TiRu₄Al₃ (Cmmm) by MACE-MPA-0 (machine-learned potential) → bulk modulus 198 GPa
CrWMn₂Rh₁₂ (I4/mmm) by PBEsol+DMFT → largest lasting moment of a d shell in the paramagnet 3.675 μB, largest instantaneous moment of a d shell 3.836 μB
Cu₂CoPbSe₄ (I4̄2m) by revTPSS → density of states within about 0.2 eV of the Fermi level 0.395 states/eV per atom, spin polarisation near the Fermi level 17.71 %, largest spin moment on one atom 2.029 μB
V₂Al (Fmmm) by PET-OMat-S (machine-learned potential) → volume 14.1 Å³/atom
Y₅SeP₄ (R3̄m) by PET-MAD-S 1.6 (machine-learned potential) (remark: without LO-TO splitting) → highest zone-center phonon frequency 295 cm-1
ordered Mg₀.₅Cd₀.₅TlF₃ (P4/mmm), at 12 GPa by HSE06 hybrid DFT → mean electron effective mass 0.42 m_e
C4H4N8 (P21/c) by PBEsol+D3(BJ) → mean electron effective mass 1.73 m_e
Mg2Al2Se5 (P-3m1), at 1 GPa by r2SCAN+D3(BJ) → hole mass (harmonic mean over directions) 0.684 m_e
Ti6CrSb2 (Amm2), at 6 GPa by r2SCAN meta-GGA (remark: doubtful: the average over energy may be far from the value at the Fermi level itself, and can even change the other way) → density of states within about 0.2 eV of the Fermi level 0.985 states/eV per atom
ordered CuSn₀.₅Si₀.₅P₂ (I4̄) by r2SCAN meta-GGA → elastic constant C33 123.7 GPa, elastic constant C44 34.96 GPa, Poisson's ratio (Hill average) 0.377
Cs2BaPb2Te4 (C2/m) by r2SCAN meta-GGA → calculated smallest direct gap 1.151 eV
ordered WSe₁.₂₅Te₀.₇₅ (P3m1), +1% biaxial strain in the (0001) plane by r2SCAN+D3(BJ) → lattice constant a 3.418 Å, lattice constant c 26.82 Å, density 9.257 g/cm³, mean distance to the nearest neighbour 2.590 Å, shortest distance from W to its first shell of neighbours 2.546 Å, longest distance from W to its first shell of neighbours 2.710 Å